{"compound": "YIrZn", "space_group": "Cmcm", "system": "neutral Zn-site vacancy (VZn), Zn-rich regime", "method": "r²SCAN", "E_f [eV]": 1.95}
{"compound": "Cs2La2Ti3O10", "space_group": "I4/mmm", "method": "r²SCAN", "magnetic moment per atom [μB per atom]": 0.00}
{"compound": "CuSbAs2", "space_group": "I-42d", "method": "HSE06+D3", "cell volume per atom [Å^3/atom]": 23.1}
{"compound": "CoNi2", "space_group": "Immm", "method": "r²SCAN", "magnetic moment per atom [μB per atom]": 1.09}
{"compound": "wurtzite lithium bromide", "method": "r2SCAN+rVV10", "ρ [g/cm3]": 2.94, "signed distance to the hull of all other phases (positive above) [meV atom⁻¹]": 13, "cohesive energy [eV per atom]": 3.27, "experiment": "LiBr (Fm-3m): density 3464 kg/m³ (298 K), cohesive energy 614 kJ/mol (heats of formation)"}
{"compound": "AuRh2Te4", "space_group": "P-1", "method": "r2SCAN+rVV10", "magnetic moment per atom [μB per atom]": 0.00}
{"compound": "CuPd7S8", "space_group": "Pm", "method": "r²SCAN", "cell volume per atom [Å^3/atom]": 17.3}
{"compound": "NaMgSb", "space_group": "P4/nmm", "system": "(001) face", "method": "r2SCAN+rVV10", "ionization potential [eV]": 3.26}